W2C (P-31m), molybdenum impurity atoms dissolved, chemical potentials bounded by the elemental phases or spontaneous vacancy formation, competing compounds not considered | optB86b-vdW on r2SCAN geometries (remark: the same calculation in r2SCAN missed its lab check) | activation energy for W-vacancy-mediated diffusion at equilibrium under W-rich conditions, referenced to the most stable site: 4.38 eV | equilibrium activation energy for diffusion by the W vacancy mechanism, relative to its most stable site (C-rich limit): 4.30 eV
WC (P-6m2), manganese impurity atoms dissolved, chemical potentials bounded by the elemental phases or spontaneous vacancy formation, competing compounds not considered | PBEsol on r2SCAN geometries (remark: the same calculation in r2SCAN missed its lab check) | activation energy for W-vacancy-mediated diffusion at equilibrium under W-rich conditions, referenced to the most stable site: 10.61 eV | equilibrium activation energy for diffusion by the C vacancy mechanism, relative to its most stable site (W-rich limit): 8.76 eV | equilibrium activation energy for diffusion by the W vacancy mechanism, relative to its most stable site (C-rich limit): 10.12 eV | activation energy for C-vacancy-mediated diffusion at equilibrium under C-rich conditions, referenced to the most stable site: 10.23 eV